r²SCAN+D3(BJ)-ATM run on CuGaC4P3N (R3m) finished: mean electronic relative permittivity = 3.448, long-wavelength refractive index (mean over directions) = 1.857, birefringence (extraordinary less ordinary index) = -0.247
r²SCAN run on Na2HOBr (No. 11) finished: mean electronic relative permittivity = 2.557, long-wavelength refractive index (mean over directions) = 1.599
r²SCAN run on BaSrCl4 (No. 166) finished: mean electronic relative permittivity = 2.776, long-wavelength refractive index (mean over directions) = 1.666, birefringence (extraordinary less ordinary index) = 0.001
r²SCAN run on PbCd3TeSSe2 (No. 8) finished: mean electronic relative permittivity = 7.184, long-wavelength refractive index (mean over directions) = 2.680
PBEsol run on Zn2SnSiP4 (I-4) finished: mean electronic relative permittivity = 11.57, long-wavelength refractive index (mean over directions) = 3.401
PBEsol run on LiRhSe2 (No. 164) (remark: doubtful) finished: mean electronic relative permittivity = 21.70, long-wavelength refractive index (mean over directions) = 4.658
r²SCAN+D3(BJ) run on spinel CdAl2O4 finished: mean electronic relative permittivity = 3.431, long-wavelength refractive index (mean over directions) = 1.852, birefringence (extraordinary less ordinary index) = 0.000
PBEsol run on Mg5S4Te (No. 160) (remark: doubtful) finished: mean electronic relative permittivity = 4.573, long-wavelength refractive index (mean over directions) = 2.139
PBEsol run on RbKAuSb (No. 11) (remark: doubtful) finished: mean electronic relative permittivity = 7.723, long-wavelength refractive index (mean over directions) = 2.779
PBEsol run on Cs2HgPbS4 (No. 5) (remark: doubtful) finished: mean electronic relative permittivity = 6.237, long-wavelength refractive index (mean over directions) = 2.497
PBEsol run on AgLi4NBr2 (No. 166), same cell size and shape as NaLi4NBr2 (remark: doubtful) finished: mean electronic relative permittivity = 5.361, long-wavelength refractive index (mean over directions) = 2.315
PBEsol run on B2CS (No. 122) (remark: doubtful) finished: mean electronic relative permittivity = 7.905, mean lattice thermal conductivity at 300 K = 155.5 W/(m K), lattice thermal conductivity across the c axis at 300 K = 147.8 W/(m K), lattice thermal conductivity along the c axis at 300 K = 170.8 W/(m K), mean lattice thermal conductivity at 300 K with a single isotope of each element = 178.3 W/(m K), long-wavelength refractive index (mean over directions) = 2.812